r2SCAN ΔSCF on r2SCAN+rVV10 geometries predicts that a surface Ir atom (bonded to 9 Ir, and to O of the adsorbate; 1.2 Å below the adsorbate-free surface's top heavy atom) beside intact adsorbed acetic acid on (2×2) phase of fcc-site O on Ir(111) at 1/4 ML coverage (adsorbate coverage of 0.98 per nm²) (remark: at best metastable, as a reacted form is lower) has an Ir 4f7/2 binding energy (referenced to the Fermi level, calibrated to one measured line) of 60.52 eV, an EB(Ir 4f7/2) − EB(substrate Ir 4f7/2) of -0.28 eV, an initial-state contribution to the Ir 4f7/2 core-level shift relative to the substrate peak of -0.32 eV and a ΔBE_final(Ir 4f7/2) vs. substrate peak of 0.04 eV.